Calculated properties

* bare Ru(0001), reaction [C3H7O]* + Hf(NMe2)4 → NMe2* + [C3H7O]Hf(NMe2)3 (Hf(NMe2)4 = tetrakis(dimethylamido)hafnium) at a full inhibitor layer of isopropanol (bound by iPrOH → C3H7O* + ½ H2; 3.8 per nm²), 1.57 nm² cell, gas at 10 Pa: transition-state theory on r2SCAN+rVV10 (remark: not checked against measurements; from a constrained structure, not a true saddle; the separated products may be too high; the top may be a constrained point on the way into the layer; with estimated vibrations) log10 of the net rate per site in s⁻¹, ignoring competing reactions (150 °C) -16.1, log10 of the net rate per site in s⁻¹, ignoring competing reactions (250 °C) -14.3, log10 of the net rate per site in s⁻¹, ignoring competing reactions (350 °C) -13.0
* bare W(110), reaction [C5H4N]* + Mo(PhEt)2 → [C5H4N]Mo(PhEt)* + PhEt (Mo(PhEt)2 = bis(ethylbenzene)molybdenum) at a full inhibitor layer of pyridine (bound by pyridine → C5H4N* + ½ H2; 4.7 per nm²), 1.48 nm² cell: rev-vdW-DF2//r2SCAN+rVV10 (remark: not checked against measurements; from a constrained structure, not a true saddle) activation barrier (from the adsorbed state) 5.08 eV
* clean monoclinic HfO$_2$($\bar{1}$11) slab, surface Hf atom (bonded to 6 O, and to O of the adsorbate; 0.8 Å below the adsorbate-free surface's top heavy atom; one of 2 alike) beside reacted H2O2 (split into HO2 (on Hf) and H (on O)), adsorption density 0.76 nm⁻²: r2SCAN ΔSCF on r2SCAN+rVV10 geometries (remark: its lab check passed, but had no case like this; its calibration, in a metal, may not carry over; other products may be lower; less sure for a transition metal in a compound) core-level Hf 4f7/2 binding energy (from the vacuum level of the adsorbate-free surface, calibrated to one measured line) 21.51 eV
* As1 Ga1, gallium vacancy next to a hydrogen interstitial defect, charge -1, spin 1/2, about Cs symmetry, nucleus: As with 4 Ga at 2.45 to 2.47 Å, 4.14 Å from the atom with the most spin, mean of 2 alike: hybrid DFT (HSE06) (remark: probably depends on the cell's size) net spin on the atom (in its Voronoi cell) 0.024 electrons, net s spin on the atom (in its PAW sphere) 0.001 electrons, net p spin on the atom (in its PAW sphere) 0.015 electrons